{"formula": "zirconium gold germanide Zr4AuGe", "sg": "I422", "xc": "r²SCAN", "density [g/cm³]": 8.489, "mean distance to the nearest neighbour [Å]": 2.849, "lattice constant a [Å]": 6.681, "lattice constant c [Å]": 5.561, "mean distance from the Au site to its 10 nearest neighbours [Å]": 2.863}
{"formula": "strontium zirconium lead oxide SrZrPbO5", "sg": "P-1", "xc": "PBEsol", "elastic Debye temperature [K]": 319.1}
{"formula": "yttrium lutetium niobium oxide YLuNb2O8", "sg": "C2", "xc": "MACE-MPA-0 (machine-learned potential)", "bulk modulus [GPa]": 143}
{"formula": "Ga2ZnSiP4", "sg": "I-42m", "xc": "r²SCAN+D4", "volume [Å³/atom]": 19.4}